DFT results

H4NF-III, +3% shear strain between [110] and [001] by SCAN0 => calculated band gap 10.15 eV